Calculated properties

In2Ga4P3As3 (P3m1) by GGA-PBE -> a-axis lattice constant 4.066 Å, unit-cell edge length c 20.26 Å, D_calc 4.730 g/cm^3, average nearest-neighbor distance 2.480 Å
ordered Ga0.5Al0.5P0.5Sb0.5 (R3m) by MACE-MPA-0 (machine-learned potential) -> Voigt–Reuss–Hill shear modulus 28.97 GPa, E_VRH 74.77 GPa, second-order elastic constant C11 101.3 GPa, second-order elastic constant C12 40.89 GPa, second-order elastic constant C13 32.83 GPa, second-order elastic constant C33 119.8 GPa
defect chalcopyrite HgAl2Te4, at 2 GPa by GGA-PBEsol -> cell volume per atom 29.8 Å3/atom
cadmium sulfide (CdS) (P63mc) by LDA -> calculated energy band gap 0.89 eV; vs experiment: CdS (phase not stated): band gap 2.42 eV (direct, bulk)
TaNb2B2 (P4/mbm), (001) in-plane biaxial strain of +3% by WC -> DOS near E_F (about ±0.2 eV) 0.325 states/eV per atom
galena (lead sulfide), under uniaxial strain of +2.4% in the [001] direction by GW (G0W0@PBE) -> calculated energy band gap 0.67 eV; vs experiment: unstrained PbS (galena, Fm-3m): band gap 0.4 eV
W2MoReS8 (Pmm2) by PBE+D3(BJ) -> longest Re bond length in the first coordination shell 2.404 Å
RuRhAl2 (P2/m) by r²SCAN -> minimum Rh–neighbor distance d_min 2.567 Å
InAlN2 (P3m1), +1.6% biaxial strain in the (0001) plane, other dimensions held by WC -> calculated energy band gap 0.97 eV; vs experiment: Al0.5In0.5N (alloy, wurtzite, P63mc): optical gap 2.56 eV (film, sputtered on sapphire, degenerate n-type 10^20-10^21 cm-3, Burstein-Moss shifted)
K2AgFeF6 (I4/mmm) by PBE+U -> formation enthalpy -2.58 eV/atom
Y3InN4 (I4/mmm) by r²SCAN -> Voigt–Reuss–Hill shear modulus 113.1 GPa, E_VRH 277.0 GPa, second-order elastic constant C11 308.1 GPa, second-order elastic constant C12 91.91 GPa, second-order elastic constant C13 103.7 GPa
ordered Ge0.25Si0.75O2 (P2/m) by rev-vdW-DF2 -> conduction-band effective mass 0.46 m₀
ordered Cd0.25Hg0.75Br2 (P-42m) by PBE+D3(BJ) -> D_calc 5.641 g/cm^3, average nearest-neighbor distance 2.652 Å, a-axis lattice constant 5.912 Å, unit-cell edge length c 11.40 Å, mean distance between the bromine site and the 2 closest atoms 2.658 Å
ZrCuSi2 (P4/nmm), -2% biaxial strain in the (001) plane by r²SCAN -> strain along the (001) plane normal 1.972 %
ScGe2SbSe5 (P3m1) by rev-vdW-DF2 (remark: doubtful) -> conduction-band effective mass 0.58 m₀
CuScSiO4 (I212121), at 3 GPa by WC -> calculated energy band gap 1.31 eV